formula	symmetry	case	method	result
W24Mo7Si	Fm-3m	-	DFT (r2SCAN)	magnetic moment 0.0 μB per atom
Y5Al3C4	P4/mbm	-	DFT (r2SCAN)	volume 17 Å³ per atom
ScTi2Pb	Cmcm	-	DFT (r2SCAN)	volume 21 Å³ per atom
CaY2S4	Pnma	-	hybrid DFT (HSE06)	calculated band gap 2.4 eV
WAl4	Cm	-	DFT (r2SCAN)	volume 16 Å³ per atom
La4Sb2O	I4/mmm	-	r²SCAN+rVV10	shear modulus 32 GPa; Young's modulus 84 GPa
SrCu2O2	I4_1/amd	(103) slab	DFT (r2SCAN)	surface energy 0.9 J/m²
antiperovskite Nd3SnN	Pm-3m	-	DFT (r2SCAN)	shear modulus 54 GPa; Young's modulus 133 GPa
boron subphosphide	R-3m	-	r²SCAN+rVV10	magnetic moment 0.0 μB per atom
AgMg2GaTe4	I-42m	Bi on Te's site	the study of a defect (r²SCAN+rVV10, against HSE06's band edges)	defect's formation energy in mid-gap, under the growth that favours it 1.87 eV
Sc5BSe4	I4/m	-	DFT (r2SCAN)	magnetic moment 0.0 μB per atom
Bi7TiV8O32	P1	-	DFT (r2SCAN)	bulk modulus 71 GPa
NiIrF6	R-3	-	DFT (r2SCAN)	magnetic moment 0.4 μB per atom
C6H4B2N2SeCl6	C2/c	S_Cl defect	the study of a defect in DD-RSH-CAM (with r²SCAN+rVV10's lattice and size correction)	defect's donor level by DD-RSH-CAM, below the conduction-band bottom 2.29 eV; defect's acceptor level by DD-RSH-CAM, above the valence-band top 2.97 eV; defect's deepest level by DD-RSH-CAM, from the nearer band edge 1.80 eV
defect chalcopyrite cadmium gallium telluride	-	-	r²SCANh	formation energy -0.5 eV per atom
Ti3Sn7O20	Cmmm	(010) slab	DFT (r2SCAN)	surface energy 1.0 J/m²